{"formula": "ZnSiN2(010) [Pna2_1] covered by TiAl3(112) [I4/mmm]", "xc": "r²SCAN+rVV10 with HSE06 band edges", "remark": "this method failed a lab check: a barrier's change between two metals on one substrate", "electron barrier [eV]": 1.94, "hole barrier [eV]": 2.94}
{"formula": "Pd13Te3(100) [Fd-3m] on MgO(100) [Fm-3m]", "xc": "r²SCAN+rVV10", "remark": "this method failed a lab check: work of separation", "work of separation [J/m²]": 0.867}
{"formula": "AlSb(100) [F-43m]/YNiSb(100) [F-43m], lattice match 3", "xc": "r²SCAN+rVV10 with HSE06 band edges", "valence offset (film less substrate) [eV]": -0.315, "conduction offset (film less substrate) [eV]": 0.838}
{"formula": "Pt3Ir on amorphous ZrO2", "xc": "DFT-r2SCAN", "remark": "a learned potential made the glass; this method failed a lab check: effective work function on HfO₂", "effective work function [eV]": 5.05}
{"formula": "stack of two AgC2S2O6F6 monolayers", "xc": "r²SCAN+rVV10", "work of separation [J/m²]": 0.160, "shear stiffness [GPa/nm]": 9.98, "gap between the layers' outermost nuclei [Å]": 2.24}
{"formula": "KCl(100) [Fm-3m]/AuI(001) [P4_2/ncm], lattice match 2", "xc": "r²SCAN+rVV10 with HSE06 band edges", "valence offset (film less substrate) [eV]": -2.12, "conduction offset (film less substrate) [eV]": 2.37}
{"formula": "interface between Cd(0001) and LaScO3(100)", "xc": "r²SCAN+rVV10", "remark": "this method failed a lab check: a work of adhesion's change between two substrates", "work of separation [J/m²]": 0.690, "work of adhesion (at most twice the metal's surface energy) [J/m²]": 0.686, "contact angle [degrees]": 60.5}
{"formula": "PbTiO3/SrSnO3 heterostructure (substrate: Ba0.5Pb0.5TiO3(001))", "xc": "a dielectric-dependent hybrid+SOC", "hole barrier from the first layer into the second [eV]": 1.83, "computed first layer's gap [eV]": 2.42, "computed second layer's gap [eV]": 4.49}
{"formula": "MoSeTe/WSe2 vdW heterojunction", "xc": "HSE06 with r²SCAN's spin-orbit shift", "computed lower sheet's gap [eV]": 1.72, "computed upper sheet's gap [eV]": 1.59}
{"formula": "Te2SeO7", "sg": "Pmn21", "xc": "r²SCAN+rVV10", "net magnetic moment [μB per atom]": 0.00}
{"formula": "ordered Hf0.2Zr0.8Ta0.4Nb0.6Al6", "sg": "I4mm", "xc": "DFT-r2SCAN", "bulk modulus [GPa]": 123}
{"formula": "monolayer SnSe on AuIn2(111)", "xc": "r²SCAN+rVV10 with HSE06 band edges", "remark": "this method failed a lab check: a barrier's change between two contacts, against spectra", "electron barrier [eV]": 0.656, "hole barrier [eV]": 0.889}
{"formula": "SnF4(001) [I4/mmm] covered by PtCoO2(0001) [R-3m]", "xc": "r²SCAN+rVV10 with HSE06 band edges", "remark": "this method failed a lab check: a barrier's change between two metals on one substrate", "electron barrier [eV]": 0.444, "hole barrier [eV]": 5.10}
{"formula": "Pb2OClF(001) [Cmme]/Cs2S3(110) [Cmc2_1]", "xc": "r²SCAN+rVV10 with HSE06 band edges", "valence offset (film less substrate) [eV]": -2.14, "conduction offset (film less substrate) [eV]": -1.22}
{"formula": "Ge(110) [Fd-3m] covered by NbSi2(10-10) [P6_222], lattice match 2", "xc": "r²SCAN+rVV10 with HSE06 band edges", "remark": "this method failed a lab check: a barrier's change between two metals on one substrate", "electron barrier [eV]": 0.675, "hole barrier [eV]": -0.00375}
{"formula": "Fm-3m KF(100) on P4/nmm AcOCl(001)", "xc": "r²SCAN+rVV10 with HSE06 band edges", "valence offset (film less substrate) [eV]": -1.94, "conduction offset (film less substrate) [eV]": 0.772}
{"formula": "Ni3Sn-type Ti3In", "xc": "DFT-r2SCAN", "bulk modulus [GPa]": 116}
{"formula": "In0.125Al0.5625Ga0.3125As/InP heterostructure (substrate: In0.5Ga0.5As(001))", "xc": "HSE06+SOC", "electron barrier from the first layer into the second [eV]": -0.385, "hole barrier from the first layer into the second [eV]": 0.249, "computed first layer's gap [eV]": 1.53, "computed second layer's gap [eV]": 1.39}
{"formula": "F-43m ZnTe(110) on P-4m2 AlInP2(001) [zincblende (100)]", "xc": "r²SCAN+rVV10", "work of separation [J/m²]": 0.591, "shortest distance across [Å]": 2.29, "interface dipole [eV]": 0.405}
{"formula": "Ta7C3", "sg": "P-3m1", "xc": "DFT-r2SCAN", "volume [Å³ per atom]": 14.3}
{"formula": "In0.5Ga0.5As/InP heterostructure (substrate: In0.375Ga0.625As(001))", "xc": "HSE06+SOC", "electron barrier from the first layer into the second [eV]": 0.256, "hole barrier from the first layer into the second [eV]": 0.439, "computed first layer's gap [eV]": 0.708, "computed second layer's gap [eV]": 1.40}
{"formula": "(113)-oriented ErPt6Ga surface", "sg": "P4/mmm", "xc": "DFT-r2SCAN", "work function [eV]": 4.73}
{"formula": "ZnTe(110) [F-43m] on Li2Se(110) [Fm-3m]", "xc": "r²SCAN+rVV10", "work of separation [J/m²]": 0.853, "shortest distance across [Å]": 2.51, "interface dipole [eV]": 1.05}
{"formula": "MnTiO3(01-12) [R-3]/GaN(11-20) [P6_3mc]", "xc": "r²SCAN+rVV10 with HSE06 band edges", "valence offset (film less substrate) [eV]": 0.146, "conduction offset (film less substrate) [eV]": 0.302}